Calculated properties

HSE06 (with PBE's spin-orbit coupling added) run on potassium germanium bromide (P213), gap: HSE06, wavelength: 589, thickness: 500 finished: calculated excess of the least direct gap over the band gap with spin-orbit coupling = 0.00 eV
HSE06 (with PBE's spin-orbit coupling added) run on bismuth telluride iodide (P3m1), gap: HSE06, wavelength: 589, thickness: 500 finished: calculated excess of the least direct gap over the band gap with spin-orbit coupling = 0.00 eV
HSE06 (with PBE's spin-orbit coupling added) run on GaInMgTe4 (I-4), gap: HSE06, wavelength: 589, thickness: 500 finished: calculated excess of the least direct gap over the band gap with spin-orbit coupling = 0.00 eV
HSE06 (with PBE's spin-orbit coupling added) run on CsLiPtSe3 (P21/m), gap: HSE06, wavelength: 589, thickness: 500 finished: calculated excess of the least direct gap over the band gap with spin-orbit coupling = 0.30 eV
HSE06 (with PBE's spin-orbit coupling added) run on antimony selenoiodide (Pnma), gap: HSE06, wavelength: 589, thickness: 500 finished: calculated excess of the least direct gap over the band gap with spin-orbit coupling = 0.27 eV
HSE06 (with PBE's spin-orbit coupling added) run on chalcopyrite silver aluminium telluride, gap: HSE06, wavelength: 589, thickness: 500 finished: calculated excess of the least direct gap over the band gap with spin-orbit coupling = 0.00 eV
HSE06 (with PBE's spin-orbit coupling added) run on Cu2GaS2Br (I-4m2), gap: HSE06, wavelength: 589, thickness: 500 finished: calculated excess of the least direct gap over the band gap with spin-orbit coupling = 0.00 eV